Nb₃Sb₂Te₅ [I4̄3m] by r2SCAN+rVV10 => crystal density 8.06 g cm⁻³, energy relative to competing phases -22 meV/atom, E_coh per atom 4.34 eV/atom
RbScTe2 [R-3m], no spin by r2SCAN+rVV10 => crystal density 4.74 g cm⁻³, E_coh per atom 3.97 eV/atom
HgCdTeSe [R3m] by r2SCAN+rVV10 => compression modulus 48 GPa
Li₆HfZr₂N₆ [P3̄1m], neutral missing nitrogen atom by DFT (r2SCAN) => change in total cell magnetization due to one vacancy 0.00 μ_B